Simulation summary

Crystal	Space group	System	Functional	Median energy of optical transitions [eV]
AlCl₆In	C2, no. 5	+0.5% uniaxial strain along [100]	EV93	9.824